First-principles data

amorphous In-Ga-Zn oxide (In:Ga:Zn = 4:2:3), In atom (bonded to 6 O; 3.69 Å from the defect) at an O vacancy (charge +2; the missing O was bonded to 1 In, 1 Ga and 1 Zn; nearest metals Zn at 2.0 Å, Ga at 2.5 Å, In at 2.5 Å, Zn at 3.2 Å and Ga at 3.6 Å); HSE06 on r2SCAN geometries (remark: such values missed their lab check, which had only other elements; a learned potential made the glass); ¹¹⁵In NQCC (C_Q) 235 MHz
amorphous In-Ga-Zn oxide (In:Ga:Zn = 5:1:3), In atom (bonded to 6 O at 2.07 to 2.50 Å), defect-free, quenched sample 4; r2SCAN with semicore states (remark: such values missed their lab check, which had only other elements; a learned potential made the glass); ¹¹⁵In NQCC (C_Q) -280 MHz
amorphous In-Ga-Zn oxide (In:Ga:Zn = 2:1:1), In atom (bonded to 5 O; 2.43 Å from the defect) at interstitial H (charge +1; as a hydroxyl; nearest metals In at 2.4 Å, In at 2.5 Å, Ga at 2.6 Å, In at 2.8 Å and In at 3.0 Å); HSE06 on r2SCAN geometries (remark: such values missed their lab check, which had only other elements; a learned potential made the glass); ¹¹⁵In NQCC (C_Q) 240 MHz
amorphous In-Zn-O with In:Zn = 1:3, In atom (bonded to 5 O and 1 H; to 6 O without the defect; 1.95 Å from the defect) at an O vacancy holding one H (charge +1; as H on metal; the missing O was bonded to 2 In and 1 Zn; nearest metals Zn at 1.8 Å, In at 2.1 Å, Zn at 2.7 Å, In at 2.7 Å and Zn at 2.9 Å); LAK on r2SCAN geometries (remark: such values missed their lab check, which had only other elements; a learned potential made the glass; includes a lasting rearrangement of the glass); ¹¹⁵In NQCC (C_Q) 63 MHz
low-density a-InGaZnO4 (ρ = 4.75 g/cm³), In atom (bonded to 5 O; 2.81 Å from the defect) at interstitial H (charge -1; as a hydroxyl; nearest metals Zn at 2.4 Å, Zn at 2.4 Å, Zn at 2.5 Å, Zn at 2.5 Å and Ga at 2.6 Å); LAK on r2SCAN geometries (remark: such values missed their lab check, which had only other elements; a learned potential made the glass; it may ionize in a larger cell; metals trap two of the electrons, and in HSE06 such forms are almost never as stable as charge +1; the sign means little, as η is near 1); ¹¹⁵In NQCC (C_Q) -137 MHz
a-In–Ga–Zn–O with cation ratio In:Ga:Zn = 1:1:4, In atom (bonded to 5 O; to 6 O without the defect; 3.77 Å from the defect) at interstitial H (charge -1; as H on metal; nearest metals Zn at 1.6 Å, Zn at 1.7 Å, Zn at 2.9 Å, Ga at 3.2 Å and In at 3.5 Å); HSE06 on r2SCAN geometries (remark: such values missed their lab check, which had only other elements; a learned potential made the glass; usually not the lowest form at this charge; includes a lasting rearrangement of the glass); ¹¹⁵In NQCC (C_Q) -225 MHz
a-In–Ga–Zn–O with cation ratio In:Ga:Zn = 3:1:1, In atom (bonded to 6 O; 3.44 Å from the defect) at interstitial H (charge -1; as H on metal; nearest metals In at 1.8 Å, Ga at 1.8 Å, In at 3.1 Å, Ga at 3.1 Å and In at 3.4 Å); LAK on r2SCAN geometries (remark: such values missed their lab check, which had only other elements; a learned potential made the glass; usually not the lowest form at this charge); ¹¹⁵In NQCC (C_Q) -140 MHz
amorphous In-Zn-O with In:Zn = 2:1, In atom (with a share of the trapped electrons; neighbours O at 2.16, 2.17, 2.31 and 2.36 Å; nearest metal In at 3.04 Å; 2.89 Å from the defect) at interstitial H (charge -1; as a hydroxyl; nearest metals In at 2.3 Å, Zn at 2.3 Å, In at 2.4 Å, In at 2.5 Å and In at 2.9 Å); LAK on r2SCAN geometries (remark: such values missed their lab check, which had only other elements; a learned potential made the glass; it may ionize in a larger cell; metals trap two of the electrons, and in HSE06 such forms are almost never as stable as charge +1; includes a lasting rearrangement of the glass); ¹¹⁵In NQCC (C_Q) 217 MHz; asymmetry parameter η of the electric field gradient tensor 0.62
amorphous In-Ga-Zn oxide (In:Ga:Zn = 1:3:6), In atom (bonded to 5 O; 3.29 Å from the defect) at interstitial H (charge -1; as H on metal; nearest metals Ga at 1.6 Å, Ga at 2.3 Å, Zn at 2.6 Å, Zn at 3.1 Å and Zn at 3.3 Å); HSE06 on r2SCAN geometries (remark: such values missed their lab check, which had only other elements; a learned potential made the glass; usually not the lowest form at this charge); ¹¹⁵In NQCC (C_Q) 192 MHz
a-In–Ga–Zn–O with cation ratio In:Ga:Zn = 4:1:1, In atom (bonded to 5 O; 2.52 Å from the defect) at interstitial H (charge -1; as a hydroxyl; nearest metals Zn at 2.3 Å, Ga at 2.5 Å, In at 2.5 Å, Zn at 2.7 Å and Ga at 2.8 Å); HSE06 on r2SCAN geometries (remark: such values missed their lab check, which had only other elements; a learned potential made the glass; it may ionize in a larger cell; metals trap two of the electrons, and in HSE06 such forms are almost never as stable as charge +1); ¹¹⁵In NQCC (C_Q) -199 MHz
amorphous In-Ga-O with In:Ga = 1:1, In atom (bonded to 5 O; to 6 O without the defect; 3.05 Å from the defect) at an O vacancy holding one H (charge -1; as H on metal; the missing O was bonded to 3 In and 1 Ga; nearest metals Ga at 1.7 Å, In at 1.8 Å, In at 2.5 Å, Ga at 3.6 Å and Ga at 3.7 Å); LAK on r2SCAN geometries (remark: such values missed their lab check, which had only other elements; a learned potential made the glass; metals trap two of the electrons, and in HSE06 such forms are almost never as stable as charge +1); ¹¹⁵In NQCC (C_Q) -176 MHz
amorphous In-Ga-O with In:Ga = 3:1, In atom (bonded to 6 O at 2.10 to 2.41 Å) (the higher in coupling of 2 such), non-defective cell, melt-quench realization 4; r2SCAN (remark: such values missed their lab check, which had only other elements; a learned potential made the glass); ¹¹⁵In NQCC (C_Q) 159 MHz; asymmetry parameter η of the electric field gradient tensor 0.69
a-In–Ga–Zn–O with cation ratio In:Ga:Zn = 1:3:2, In atom (bonded to 5 O at 2.02 to 2.33 Å), non-defective cell, melt-quench realization 1; r2SCAN with semicore states (remark: such values missed their lab check, which had only other elements; a learned potential made the glass); ¹¹⁵In NQCC (C_Q) -346 MHz
amorphous In-Ga-O with In:Ga = 2:1, In atom (bonded to 6 O at 2.08 to 2.30 Å), non-defective cell, melt-quench realization 2; LAK on r2SCAN geometries (remark: such values missed their lab check, which had only other elements; a learned potential made the glass; the sign means little, as η is near 1); ¹¹⁵In NQCC (C_Q) -156 MHz
a-In–Ga–Zn–O with cation ratio In:Ga:Zn = 5:1:6, In atom (bonded to 5 O; 2.40 Å from the defect) at interstitial H (charge -1; as a hydroxyl; nearest metals Zn at 2.1 Å, In at 2.4 Å, Zn at 2.5 Å, Zn at 2.6 Å and Zn at 2.9 Å); LAK on r2SCAN geometries (remark: such values missed their lab check, which had only other elements; a learned potential made the glass; the structure isn't a minimum in HSE06; it may ionize in a larger cell; metals trap two of the electrons, and in HSE06 such forms are almost never as stable as charge +1; includes a lasting rearrangement of the glass); ¹¹⁵In NQCC (C_Q) 241 MHz
a-In–Ga–Zn–O with cation ratio In:Ga:Zn = 1:2:1, In atom (bonded to 6 O; 2.99 Å from the defect) at interstitial H (charge +1; as a hydroxyl; nearest metals Ga at 2.4 Å, Zn at 2.7 Å, In at 2.7 Å, Ga at 2.8 Å and In at 3.0 Å); LAK on r2SCAN geometries (remark: such values missed their lab check, which had only other elements; a learned potential made the glass); ¹¹⁵In NQCC (C_Q) 132 MHz